DFT results

Sc2Cr3Si4 in Pnma, wavelength: 250, thickness: 10 by r2SCAN => b* value 1, C*_ab 1, integrated solar absorptance A_sol of an optically flat surface 49 %, visible light transmission (VLT) at 10 nm film thickness 24 %, width of the spectral range with hyperbolic behavior 0.00 eV, difference in reflectivity between polarization directions at a wavelength of 250 nm 3 points
BaSrPt2P2 in P-3m1, trigonal, wavelength: 544, thickness: 10 by r²SCAN+rVV10 => b* value 8, C*_ab 8, integrated solar absorptance A_sol of an optically flat surface 47 %, T_vis (10 nm film) 54 %, width of the spectral range with hyperbolic behavior 0.54 eV